compound & space group & system & functional & remark & result \\
\hline
second intermediate in the aqueous cleavage of the Si-Ge bond of SiH(GeH3)(SiH3)-GeH3 (a cluster model of SiGe) by F⁻ & - & 3 further explicit waters, etchant at 1 mol/L, associative path; at this point: with the bond broken and a new group on the center & ωB97M-V/SMD//B3LYP-D4 & - & Si-Ge Wiberg bond order (bond to the leaving group) 0.08; intrinsic atomic orbital charge on the central Si 0.68 e; intrinsic atomic orbital charge on the leaving Ge -0.29 e; Si-F Wiberg bond order (new bond) 0.51 \\
OH-terminated α-cristobalite SiO2(101) bearing 4.9 single Si–OH groups per square nanometer & - & Cl atom (bonded to Ta; Cl-Ta 2.25 Å) of intact adsorbed TaCl5, coverage 0.61 × 10¹⁴ cm⁻² & PBEsol ΔSCF on r²SCAN+rVV10 geometries & not checked against measurements & core-level Cl 2p3/2 binding-energy shift (relative to Cl bonded to Ta in gaseous TaCl5, 2.27 Å from its heavy neighbour) -0.96 eV \\
Zn-V co-doped wurtzite AlN with 33.3% Zn and 16.7% V on the cation sites & - & unstressed, disorder represented by a single Al24Zn16V8N48 quasirandom cell & DFT-PBEsol & not checked against measurements & lattice constant a 3.168 Å; lattice constant c 5.060 Å \\
cyclic adsorbate cyclo[CH(CH2CH3)CH2CH2CH2CH2] on a Ru(10-11) slab & - & - & r²SCAN+rVV10//rev-vdW-DF2 & the same calculation in rev-vdW-DF2 missed its lab check on binding energies & harmonic free energy of adsorption at 10 Pa (200 °C) 0.07 eV; harmonic free energy of adsorption at 10 Pa (300 °C) 0.33 eV; harmonic free energy of adsorption at 10 Pa (400 °C) 0.58 eV \\
[1-10] asymmetric tilt boundary Σ9 (11 11 -1)/(-1-11) in fcc-Ir & - & - & DFT-PBEsol & the same calculation in r2SCAN missed its lab check & grain boundary energy 1.633 J/m² \\
N replacing O, plus added H, near the interface of an amorphous HfO2 layer on amorphous InGaZn4O7 & - & in the amorphous InGaZn4O7, 6.7 Å away from interface 1 & DFT (r2SCAN) & one site in one model; includes a wider rearrangement of the stack; not checked against measurements & passivation reaction energy (negative if exothermic) exchanging atoms with H2 molecules (Fermi level at mid-gap of amorphous InGaZn4O7) -1.86 eV \\
gas-phase ion-pair formation e⁻ + MeSO3H → CH3SO3⁺ (rearranged) + H⁻ + e⁻ & - & parent molecule: methanesulfonic acid & CCSD(T)//ωB97X-D3(BJ) & not checked against measurements & thermochemical threshold energy at 0 K 12.45 eV \\
amorphous 4:2:3 indium-gallium-zinc oxide & - & O atom (bonded to 1 In, 1 Ga and 1 Zn; 3.87 Å from the defect) at an O vacancy holding one H (charge +1; as H on metal; the missing O was bonded to 2 In and 2 Zn; nearest metals Zn at 1.8 Å, Zn at 1.9 Å, In at 2.0 Å, In at 2.6 Å and In at 3.7 Å) & HSE06 on r²SCAN geometries & such values missed their lab check; a learned potential made the glass; the sign means little, as η is near 1 & quadrupole coupling C_Q of ¹⁷O -4.40 MHz \\
R-type MoSe2 homobilayer with AbA BcB stacking & - & 8 GPa pressure applied perpendicular to the layers, first letter is the lowest site, anion sites in capitals & rev-vdW-DF2 with spin-orbit coupling & not checked against measurements & splitting of the top two valence bands at K 151 meV; mean electrostatic potential at the upper layer's atoms minus the lower's -118.3 mV \\
amorphous In-Ga-Zn oxide (In:Ga:Zn = 2:1:2) & - & In atom (bonded to 5 O; to 6 O without the defect; 2.58 Å from the defect) at an O vacancy holding one H (charge +1; as H on metal; the missing O was bonded to 3 In; nearest metals In at 2.1 Å, In at 2.1 Å, In at 2.6 Å, In at 3.3 Å and Zn at 3.5 Å) & DFT (r2SCAN) & not checked against measurements; a learned potential made the glass; without the cell's charged background, about 0.2 eV higher per unit of positive charge; with the core hole its sign may differ & initial-state In 1s binding-energy shift (relative to its element's mean in the defect-free film) 0.49 eV; initial-state In 1s binding-energy shift (relative to the same atom without the defect) 0.24 eV \\
HNMe2 adsorbed on a free monolayer of WS2 & - & coverage 0.72 per nm², intact & r²SCAN+rVV10 & - & deformation energy of the surface 0.00 eV; deformation energy of the adsorbate 0.00 eV; interaction energy of the deformed adsorbate and surface -0.38 eV; nonlocal dispersion term of the adsorption energy -0.24 eV \\
amorphous 10:1:1 indium-gallium-zinc oxide & - & In atom (bonded to 6 O; 3.44 Å from the defect) at interstitial H (charge -1; as a hydroxyl; nearest metals In at 2.6 Å, Ga at 2.7 Å, In at 2.7 Å, In at 3.1 Å and Zn at 3.2 Å) & LAK on r²SCAN geometries & such values missed their lab check, which had only other elements; a learned potential made the glass; metals trap two of the electrons, and in HSE06 such forms are almost never as stable as charge +1; includes a lasting rearrangement of the glass & quadrupole coupling C_Q of ¹¹⁵In 158 MHz \\
low-density a-InGaZnO4 (ρ = 5.53 g/cm³) & - & O atom (neighbours Ga at 1.85 Å (which has 4 O), Ga at 1.87 Å (4 O), Zn at 2.02 Å (4 O)), no defects, quench #2, broadening = 1 eV, energy calibrated to expt. ZnO peak & LAK with a full core hole on r²SCAN geometries & not checked against measurements; a learned potential made the glass & peak cross-section of the O K-edge absorption (1st of 2 peaks) 1.19 Mb; peak cross-section of the O K-edge absorption (2nd of 2 peaks) 0.41 Mb \\
flake-C10 adsorbed on Mo(110) & - & flake-C10: two fused rings of six bare carbon atoms & RPBE//rev-vdW-DF2 & the same calculation in rev-vdW-DF2 missed its lab check & formation energy (against CH4(g) and H2(g)) 15.94 eV \\
gas-phase reaction Hf(N(CH3)2)4 → HfH(N(CH3)2)3 + CH3NCH2 & - & - & RPBE//PBE0-D3(BJ) & the same calculation in ωB97M-V missed its lab check on main-group barriers & activation enthalpy at 298 K (one step) 180.7 kJ/mol \\
dissociative electron ionisation of an isolated MoCl2I molecule into MoCl2⁺, atomic iodine and 2 outgoing electrons & - & - & r²SCAN-D4//ωB97X-D3(BJ) & not checked against measurements & thermochemical threshold energy at 0 K 11.25 eV \\
gas-phase ligand exchange between RhCl(PF3)2 and BH3 to form RhH(PF3)2 and BH2Cl & - & - & CCSD(T)//ωB97X-D3(BJ) & not checked against measurements & reaction enthalpy at 298 K 2.7 kJ/mol \\
isolated neutral Cu–As atom pair & - & for the lowest-energy unrestricted determinant found & scalar-relativistic r²SCAN & - & net number of unpaired spins (0.25 Å apart) 0.00; net number of unpaired spins (0.3 Å apart) 0.00; net number of unpaired spins (0.35 Å apart) 2; net number of unpaired spins (0.4 Å apart) 2; net number of unpaired spins (0.45 Å apart) 4; net number of unpaired spins (0.5 Å apart) 0.00 \\
diamond-cubic germanium & Fd-3m & substitutional Be impurity (Be(Ge)), N_defect = 1e20 cm^-3, charge state -2, free-carrier scattering omitted & r²SCAN + T-matrix and Boltzmann transport & this method missed its lab check on dopants that give free carriers & mean phonon-defect scattering rate from the force-constant change alone (0.5 THz) 0.0094 ns⁻¹; mean phonon-defect scattering rate from the force-constant change alone (1 THz) 0.17 ns⁻¹; mean phonon-defect scattering rate from the force-constant change alone (1.5 THz) 1.1 ns⁻¹; mean phonon-defect scattering rate from the force-constant change alone (2 THz) 5.5 ns⁻¹; mean phonon-defect scattering rate from the force-constant change alone (3 THz) 8.6 ns⁻¹; mean phonon-defect scattering rate from the force-constant change alone (4 THz) 6.1 ns⁻¹ \\
the product complex of the gas-phase reaction Si(CH3)3(NHSi(CH3)3) + Si(OH)3(Si(OH)3) → Si(CH3)3(Si(OH)3) + Si(CH3)3(NHSi(OH)3) & - & singlet; second reactant: a molecular model of an oxygen vacancy, which is an Si-Si bond; surface modeled: silica & ωB97X-D3(BJ) & - & Si-N distance (bond that the reaction breaks) 4.70 Å; Si-N Mayer bond order (bond that the reaction breaks) 0.00; Si-Si distance (bond that the reaction breaks) 4.29 Å; Si-Si Mayer bond order (bond that the reaction breaks) 0.00; Si-Si distance (bond that the reaction forms) 2.33 Å; Si-Si Mayer bond order (bond that the reaction forms) 0.89 \\
V_N defect in the interface region of Al2O3 on GaN(0001) & - & GaN side of interface 2, the N-face (000-1) of GaN facing Al2O3, 6.2 Å in, 4 Ga neighbours & DFT (r2SCAN) & one site in one model; the same calculation in HSE06 missed its lab check & effective correlation energy U (charge +2) -0.02 eV; effective correlation energy U (charge +1) 2.51 eV; effective correlation energy U (charge 0) 0.18 eV \\
gaseous Ge2H6 & - & name: digermane & ωB97M-V//ωB97X-D3(BJ) & not checked against measurements & adiabatic ionization energy 9.24 eV \\
atomic F adsorbed on hydroxylated wurtzite ZnO(10-10), with 3.0 terminal OH, 3.0 bridging OH and 3.0 H2O per nm² & - & coverage of 0.75 × 10¹⁴ cm⁻² & r²SCAN+rVV10 & a self-trapped state could be lower; the gap nearly closes, so it's sensitive to the cell and method & nonlocal dispersion term of the adsorption energy -0.09 eV; zero-point energy change on adsorption 0.05 eV; highest harmonic wavenumber of the adsorbate 366 cm-1 \\
Si(100)-(2×1), with one H on each dimer atom, after replacing 3.4 H per nm² by Br & - & removal of one surface atom as SiBr(g), 1.18 nm² cell & RPBE//r²SCAN+rVV10 & not checked against measurements; an upper bound & removal energy (at the easiest site found, with any ligands taken from the surface) 5.29 eV \\